DFT results

We ran r2SCAN on orthorhombic BaGaLaO₄ [P2₁2₁2₁, orthorhombic] and found that its shear modulus is 49 GPa and its Young's modulus of elasticity is 128 GPa.
We ran r2SCAN+rVV10 on orthorhombic perovskite CaO₃Ti(100) (remark: about 0.3 eV less on a face of like energy) and found that its E_vac − E_CBM (semilocal DFT) is 4.04 eV and its semilocal IP is 6.88 eV.
We ran band alignment (HSE06, as a correction to r2SCAN+rVV10) on tetragonal BiBrO(001) and found that its height of the HSE06 conduction band edge above the water reduction level at pH 7 is -0.55 eV, its HSE06 driving force for water oxidation at pH 7 is 2.33 eV and its HSE06 limiting driving force for water splitting at pH 7 on the most stable surface is -0.55 eV.
When triclinic B₇Ga₂₄MoN₃₂ [P1, triclinic] is calculated with r2SCAN, the incompressibility is 198 GPa.
When tetragonal B₂MoTi₂(101) [P4/mbm, tetragonal] is calculated with r2SCAN, the surface formation energy is 3.13 J/m².
When orthorhombic Ag₂₄InSn₇ [Imm2, orthorhombic] is calculated with r2SCAN, the average volume per atom is 18.8 Å3/atom.
When CsYZnTe3 [Cmcm] is calculated with G0W0 from r2SCAN (with r2SCAN's spin-orbit coupling added), the calculated ΔE_g (direct minus fundamental, SOC-corrected G0W0) is 0.01 eV.
We ran r2SCAN+rVV10 on monoclinic N₂Y₃ [C2/m, monoclinic] and found that its incompressibility is 113 GPa.
When rhombohedral N₂Zr₃ [R3̄c, rhombohedral] is calculated with PBEsol, the incompressibility is 212 GPa.
When SrNi3B [P6/mmm] is calculated with r2SCAN, the density is 5.73 g/cm^3, the ΔE vs. competing phases is 176 meV per atom, the cohesion energy is 4.45 eV per atom and the DOS at E_F is 0.41 per eV per atom.
We ran r2SCAN on monoclinic CrCu₈In₇S₈Se₈(241̄) [C2, monoclinic] and found that its surface formation energy is 0.50 J/m².
We ran r2SCAN, against HSE06's band edges on a substitutional Li impurity at the Mg site in tetragonal ordered MgSn₀.₅Ge₀.₅P₂ [I4̄, tetragonal] and found that its donor ionization energy is 2.18 eV, its acceptor level position above E_v is 0.09 eV and its depth of the deepest CTL from the closest band edge is 0.09 eV.
We ran HSE06 on tetragonal AgCuIn₂S₄ [I4̄, tetragonal] and found that its calculated energy gap is 1.25 eV.
When trigonal NiTe₂V(011̄2) [P3̄m1, trigonal] is calculated with r2SCAN, the vacuum work function is 4.84 eV.
We ran r2SCAN on HfTi2C [Cmmm] and found that its shear modulus is 76 GPa and its Young's modulus of elasticity is 194 GPa.
We ran r2SCAN on the (21-31) surface of Zr5Al3N [P63/mcm] and found that its surface formation energy is 1.91 J/m².
When an isolated Ir impurity in tetragonal C₄NbTa₄ [I4/m, tetragonal] is calculated with r2SCAN, the solution energy of Ir is 1.25 eV, the Ir solution enthalpy at saturation is 2.03 eV and the lattice volume change per dissolved iridium atom is -1.4 Å³.
We ran r2SCAN on AuSi7O16 [C2] and found that its formation energy from the elements is -2.56 eV per atom.
When hexagonal GaInS₃ [P6₁, hexagonal] is calculated with r2SCAN+rVV10, the incompressibility is 36 GPa.
When CaNb2O4 [Pmma] is calculated with r2SCAN, the formation energy from the elements is -2.87 eV per atom.
When a neutral Cu monovacancy in tetragonal AlCu₃Se₄ [I4̄2m, tetragonal] (Cu-rich) is calculated with r2SCAN, the defect formation enthalpy ΔH_f is 1.32 eV.
We ran r2SCAN on hexagonal CaCu₂Zn₃ [P6/mmm, hexagonal] and found that its average volume per atom is 16.1 Å3/atom.
We ran r2SCAN on the (12-2) surface of W2Al3Ge [P1] and found that its surface formation energy is 1.90 J/m².
We ran r2SCAN+rVV10 on the (100) surface of BeCr2O4 [Pnma] (remark: about 1.5 eV more on a face of like energy) and found that its E_vac − E_CBM (semilocal DFT) is 1.98 eV and its semilocal IP is 4.58 eV.